- alpha-quartz GeO2, aluminum substituting for germanium (AlGe), charge state 0, total spin 1/2, approximate point group C1: PBEsol on HSE06 geometries (remark: HSE06, which gave the structure, may spread the hole too far) spin population summed over all Al atoms -0.01 electrons, spin population summed over all Ge atoms -0.01 electrons, spin population summed over all O atoms 1.02 electrons
- reaction ScCp2* → Sc(Cp)* + (Cp)* on Sc/Si-terminated ScSi(010) (axes c < a < b): r2SCAN+rVV10//rev-vdW-DF2 (remark: this method puts whole depositions too far uphill) ΔrE for separately adsorbed species 0.82 eV